DFT-PBE predicts that a neutral N vacancy (site 5 of 7) in tungsten molybdenum nitride W₆MoN₇ in Cm (42-atom cell) has a N(E) within ~0.4 eV of E_F of 0.456 states/eV per atom.
DFT-PBE predicts that Bi at the Hf position (4-fold site) in hafnium nitride Hf₃N₄ in I4₁/amd (1 in 12) has a calculated HOMO-LUMO energy gap ΔE_HL of 0.000 eV.
PBE+D3(BJ) gives a free-standing 2D crystal of ordered In₀.₅Ga₀.₅Se in Cm (1 layer) a ΔE_f of -0.45 eV/atom.
DFT-PBEsol gives TaInS2 in P-6m2 a N(E) within ~0.2 eV of E_F of 0.315 states/eV per atom and a mean Fermi velocity ⟨v_F⟩ of 5.126 10⁵ m/s.
DFT-PBE gives C at the N position in δ′-Ti₂N (1 in 10) an a-axis lattice constant of 4.156 Å, a length of lattice vector c of 8.887 Å, a mean dopant–neighbour distance over the 6 closest atoms of 2.087 Å and a change in cell volume per atom of 0.601 %.
DFT-PBE gives a (100) film of ZrO2 (about 8 Å thick) an E_vac − E_VBM of 7.14 eV.
DFT-PBEsol predicts that the titanium niobium oxide TiNbO₄ in Pc has a ΔE_f of -2.86 eV/atom.
HSE06@PBE gives the (10-10) surface of AlInO3 in P63/mmc (8.5 Å film) a calculated bandgap of 3.03 eV.